Crystal & Space group & Method & Result \\
\hline
La2CuAl & P2_1/m, monoclinic & r2SCAN & bare Drude plasma energy 2.61 eV; minimum unscreened ħω_p over polarizations 2.21 eV; lowest plasmon excitation energy 11.67 eV; localised surface plasmon Q factor (−ε1/ε2) for 633 nm light 0.23; fraction of incident sunlight absorbed by an opaque specimen 41 %; daylight transmittance of a 10 nm film 23 % \\
MnFe & Pmma & r2SCAN & bare Drude plasma energy 2.31 eV; minimum unscreened ħω_p over polarizations 1.85 eV; lowest plasmon excitation energy 14.00 eV; fraction of incident sunlight absorbed by an opaque specimen 41 %; daylight transmittance of a 10 nm film 21 %; spectral width of the indefinite-permittivity range 0.00 eV \\
BiNi2Te2 & P63/mmc & r2SCAN+rVV10 & bare Drude plasma energy 3.90 eV; minimum unscreened ħω_p over polarizations 2.84 eV; lowest plasmon excitation energy 17.38 eV; localised surface plasmon Q factor (−ε1/ε2) for 633 nm light 0.22; fraction of incident sunlight absorbed by an opaque specimen 39 %; daylight transmittance of a 10 nm film 27 % \\
HfIr & P2_1/m, monoclinic & r2SCAN & bare Drude plasma energy 4.91 eV; minimum unscreened ħω_p over polarizations 3.85 eV; lowest plasmon excitation energy 16.03 eV; fraction of incident sunlight absorbed by an opaque specimen 44 %; daylight transmittance of a 10 nm film 25 %; spectral width of the indefinite-permittivity range 0.00 eV \\
Ni6Zn5Al & P2/m & r2SCAN & bare Drude plasma energy 6.22 eV; minimum unscreened ħω_p over polarizations 5.17 eV; lowest plasmon excitation energy 15.24 eV; localised surface plasmon Q factor (−ε1/ε2) for 633 nm light 0.62; fraction of incident sunlight absorbed by an opaque specimen 37 %; daylight transmittance of a 10 nm film 37 % \\
Rh2Ir3S8 & C2/m, monoclinic & r2SCAN & bare Drude plasma energy 1.61 eV; minimum unscreened ħω_p over polarizations 1.20 eV; lowest plasmon excitation energy 22.77 eV; fraction of incident sunlight absorbed by an opaque specimen 56 %; daylight transmittance of a 10 nm film 32 %; spectral width of the indefinite-permittivity range 0.00 eV \\
MgZnGa & C2/m, monoclinic & r2SCAN & bare Drude plasma energy 6.96 eV; minimum unscreened ħω_p over polarizations 6.61 eV; lowest plasmon excitation energy 13.05 eV; localised surface plasmon Q factor (−ε1/ε2) for 633 nm light 0.15; fraction of incident sunlight absorbed by an opaque specimen 27 %; daylight transmittance of a 10 nm film 8 % \\
Sc5S7 & C2/m, monoclinic & r2SCAN & bare Drude plasma energy 2.05 eV; minimum unscreened ħω_p over polarizations 0.87 eV; lowest plasmon excitation energy 19.52 eV; fraction of incident sunlight absorbed by an opaque specimen 74 %; daylight transmittance of a 10 nm film 80 %; spectral width of the indefinite-permittivity range 0.41 eV \\
HfPtAl5 & P4/mmm & r2SCAN & bare Drude plasma energy 5.13 eV; minimum unscreened ħω_p over polarizations 3.75 eV; lowest plasmon excitation energy 17.16 eV; localised surface plasmon Q factor (−ε1/ε2) for 633 nm light 0.11; fraction of incident sunlight absorbed by an opaque specimen 40 %; daylight transmittance of a 10 nm film 24 % \\
DyAl3 & Pm-3m & r2SCAN & bare Drude plasma energy 6.03 eV; lowest plasmon excitation energy 15.18 eV; fraction of incident sunlight absorbed by an opaque specimen 40 %; daylight transmittance of a 10 nm film 12 %; absorptive part ε2 of the interband dielectric function averaged from 800 to 2500 nm 11 \\
Heusler Ni2CuSn & - & r2SCAN & bare Drude plasma energy 6.87 eV; lowest plasmon excitation energy 14.05 eV; localised surface plasmon Q factor (−ε1/ε2) for 633 nm light 0.25; fraction of incident sunlight absorbed by an opaque specimen 39 %; daylight transmittance of a 10 nm film 43 %; absorptive part ε2 of the interband dielectric function averaged from 800 to 2500 nm 7.5 \\
Mg2RhPd & P4/mmm, tetragonal & r2SCAN & bare Drude plasma energy 5.52 eV; minimum unscreened ħω_p over polarizations 5.39 eV; lowest plasmon excitation energy 14.89 eV; localised surface plasmon Q factor (−ε1/ε2) for 633 nm light 0.41; fraction of incident sunlight absorbed by an opaque specimen 37 %; daylight transmittance of a 10 nm film 27 % \\